[DFT-r2SCAN] Al3Hf in I4/mmm, free-standing 1.49 nm diameter [100] nanowire, D022 structure, 40 atoms per repeat, as Al30Hf10, 300 K, current along the wire (remark: not checked against measurements; partly reconstructed from the ideal cut; magnetic here, unlike the bulk, perhaps spuriously; functionals differ widely on its moments): Sharvin conductance = 5.89 G₀, G_ballistic/A = 0.263 ×10¹⁵ S/m², ballistic conductance per unit area relative to bulk = 0.505, fraction of bulk conductivity at the same constant scattering time = 0.186, G↑/(G↑ + G↓) in the ballistic limit (↑ = majority spin) = 49 %
[optB86b-vdW on r2SCAN geometries] Nb4N3 (niobium nitride) in I4/mmm, tetragonal, vacancy-mediated Sn diffusion, replacing niobium, with a niobium-site vacancy as its partner (remark: the same calculation in r2SCAN missed its lab check): activation energy for diffusion with a frozen-in vacancy concentration = 2.89 eV
[RPBE//rev-vdW-DF2] reaction Si2H6* → 2 SiH3* on Co/Si-terminated CoSi(100) precovered with 8.5 Cl per nm², supercell area of 1.17 nm² (remark: not checked against measurements; the surface itself rearranges; it may split as it lands): reaction energy for separately adsorbed reactants and products = 1.76 eV
[PBE0-D3(BJ) on r2SCAN+rVV10 geometries] a-Nb2O5, reaction Nb-O + NH3 → Nb-NH2 + H-O of one molecule with one Nb-O bond, single typical site: bond length 2 Å, Nb under attack with 6 O neighbors, departing O with 2 Nb neighbors and a bond angle of 148° (remark: barely checked against measurements; a learned potential made the glass; other bonds change too; probably about 0.2 eV too low, to judge by coupled cluster on molecules; the search is unsure in glasses with a metal; the attacked bond doesn't fully break): transition-state energy relative to the gas-phase molecule and pristine glass = 1.53 eV